According to r²SCAN+rVV10, copper antimony diselenide (space group Cm, no. 8) has a states at Fermi level with spin-orbit coupling of 0.10 per eV per atom.

At the r2SCAN meta-GGA level, Sc2Au7Zn12 (space group P-3) shows a states at Fermi level with spin-orbit coupling of 0.34 per eV per atom.

According to r2SCAN meta-GGA, intermetallic Mg₄RhAu₂ (space group R-3m, no. 166) has a states at Fermi level with spin-orbit coupling of 0.38 per eV per atom.

At the r2SCAN meta-GGA level, intermetallic Ni₂Pt₆Sn (space group C2/m, no. 12) shows a states at Fermi level with spin-orbit coupling of 0.82 per eV per atom.

At the r2SCAN meta-GGA level, cerium osmium boride (CeOs₂B₂) (space group Fddd, no. 70) shows a states at Fermi level with spin-orbit coupling of 0.88 per eV per atom.

At the r2SCAN meta-GGA level, Y2IrPdAl4 (space group Amm2) shows a states at Fermi level with spin-orbit coupling of 0.55 per eV per atom.

At the r²SCAN+rVV10 level, BiLa₃AsO (space group P2₁/m, no. 11) shows a states at Fermi level with spin-orbit coupling of 0.41 per eV per atom.

According to r2SCAN meta-GGA, Ca5Ga2Al3Sn (space group P-6m2) has a states at Fermi level with spin-orbit coupling of 0.38 per eV per atom.

According to r²SCAN+rVV10, intermetallic LaNiBi₂ (space group P4/nmm, no. 129) has a states at Fermi level with spin-orbit coupling of 0.72 per eV per atom.

At the r2SCAN meta-GGA level, intermetallic Ca₄IrGa (space group C2/c, no. 15) shows a states at Fermi level with spin-orbit coupling of 0.37 per eV per atom.

At the r2SCAN meta-GGA level, intermetallic Hf₃Au (space group Pm-3n, no. 223) shows a states at Fermi level with spin-orbit coupling of 0.78 per eV per atom.

According to r2SCAN meta-GGA, barium gold tin germanide (BaAu₂SnGe) (space group P4/nmm, no. 129) has a states at Fermi level with spin-orbit coupling of 0.40 per eV per atom.

At the r2SCAN meta-GGA level, intermetallic Ca₄Cu₂Au₅ (space group P2/m, no. 10) shows a states at Fermi level with spin-orbit coupling of 0.33 per eV per atom.

According to r2SCAN meta-GGA, Eu2PtN2 (space group I4/mmm) has a states at Fermi level with spin-orbit coupling of 0.93 per eV per atom.

According to r2SCAN meta-GGA, YIr3Zn2 (space group P6/mmm) has a states at Fermi level with spin-orbit coupling of 0.80 per eV per atom and a cohesive energy with spin-orbit coupling of 4.83 eV/atom.

According to r2SCAN meta-GGA, intermetallic HfIr₃Zn₂ (space group Cmmm, no. 65) has a states at Fermi level with spin-orbit coupling of 0.20 per eV per atom and a cohesive energy with spin-orbit coupling of 5.30 eV/atom.